First-principles data

| compound | space group | system | functional | remark | result |
|---|---|---|---|---|---|
| substitutional F on the O site in amorphous In-Zn-O (In:Zn = 5:1) | - | charge state +1, fluoride ion, bond lengths F–Zn 2.07 Å and F–In 2.18 Å | r2SCAN meta-GGA | a learned potential made the glass; it settled at another place or with other bonds | highest harmonic vibrational frequency of the defect atoms (host fixed) 338 cm-1; AIM charge q(F) of that atom -0.80 e |
| reaction Co(iPr-amd)2* → Co(iPr-amd)* + iPr-amd* on Si-terminated CoSi2(111) precovered with 5.4 Cl per nm² | - | 1.49 nm² cell, iPr-amd: N,N'-diisopropylacetamidinate | rev-vdW-DF2 | this method missed its lab check on clean surfaces' barriers; a lower path may have been missed | transition-state energy referenced to the vapour-phase reactant 0.19 eV |
| alpha-quartz SiO2 | - | oxygen divacancy (VO–VO), total spin moment of 0 μB in the +2 charge state and 1 μB in the +1 charge state | HISS | one charge is never the lowest (negative U); an unsure charge correction | offset ΔQ of the potential energy curve minima for charge states +2 and +1 3.22 amu^½ Å; maximum ionic displacement between the +2 and +1 charge states 0.53 angstrom |
| monoclinic ZrO2 | P21/c | Cl on O's site next to Hf on Zr's site, charge 0, spin 1/2, on the O site with 3 Zr at a mean 2.09 Å, about C1 symmetry, nucleus: Zr with 7 O at 2.03 to 2.32 Å, 4.02 Å from the atom with the most spin | HSE06 hybrid DFT | hardly checked against measurements for such a metal; much of the isotropic part may be the PAW potential's error; the isotropic part is numerically unsure by about 3 MHz; the orbital term is left out, and may be large; the isotropic part lacks core polarization | ⁹¹Zr Fermi contact term A_iso 4.16 MHz |
| clean MgO(100) | - | ligand transfer O* + MoF6 → O-MoF5* + F*, which hands F to a top Mg atom (originally bonded to 5 O), 1.41 nm² slab cell | r2SCAN+rVV10 | includes a rearrangement of the surface; its electronic state is in doubt; the path was followed in a higher electronic state | length of the F–Mg bond formed in the reaction, in the product geometry 1.92 angstrom; length of the Mo–O bond formed in the reaction, in the product geometry 1.81 angstrom |
| Zn_i near the amorphous SiO2/amorphous InGaZnO4 interface, model 2 | - | 3.9 Å into the amorphous SiO2 from interface 2, bonded to 3 O at charge +2, unbonded at charge 0 | r2SCAN meta-GGA | one site in one model; one charge is only metastable; a lower electronic state wasn't relaxed; the same calculation in HSE06 missed its lab check | Et − Ev (+1/0), a-InGaZnO4 2.49 eV |
| a-Ga2O3 | - | reaction Ga-O + NH3 → Ga-NH2 + H-O of one molecule with one Ga-O bond, scission of a representative 1.84 Å bond, with 4 O around the attacked gallium and 3 Ga around the leaving oxygen, whose other bonds lie 114° and 114° from it | r2SCAN+rVV10 | not checked against measurements; a learned potential made the glass; other bonds change too; the search is unsure in glasses with a metal; includes a lasting rearrangement of the glass | energy of the unreacted molecule adjacent to the bond vs. the isolated molecule and guest-free glass 0.27 eV |
| reaction MoO2(acac)2* → MoO2(CH3C(O)CHC(CH2)O)(acac)* + H* on Mo(321) precovered with 5.4 Al per nm² | - | 1.67 nm² cell, acac: acetylacetonate | RPBE//rev-vdW-DF2 | the clean surface was searched harder than the layer | difference in gas-referenced transition-state energy between the covered and clean surfaces (covered − clean) 0.58 eV |